DFT results

With vdW-DF-cx, we obtain for monoclinic Al4Ga2InScO12 (space group No. 6) (remark: doubtful: it includes the strain energy of another functional's geometry) an enthalpy of mixing ΔH_mix from the Pm end members ScGaAl2O6 and InGaAl2O6 of -4.063 meV atom⁻¹.